HSE06 run on an O vacancy with 2 N in place of 2 O beside it near the interface of orthorhombic HfO2(100) on amorphous SiO2, 0.3 Å into the orthorhombic HfO2 from interface 1 (remark: one site in one model; the defect moves or rebonds away from this site; includes a wider rearrangement of the stack; this method missed its lab check) finished: CTL (+3/0) relative to the o-HfO2 VBM = 1.82 eV, CTL (0/-2) relative to the o-HfO2 VBM = 5.25 eV